Computed values

With HSE06, we obtain for SnGeSSe (space group No. 160) (at 1 GPa) a calculated band gap of 0.44 eV.

Calculations on PdKRbBr$_4$ (space group No. 47) (at 3 GPa) with HSE06 yield a calculated band gap of 2.47 eV.

With SCAN+rVV10, we obtain for In2S3 (space group C2/m) a calculated band gap of 1.27 eV. In the lab, In2S3 (I41/amd) shows a band gap of 2.1 eV.

With LDA, we obtain for H$_2$HgF$_4$ (space group No. 12) (at 3 GPa) a calculated band gap of 2.13 eV.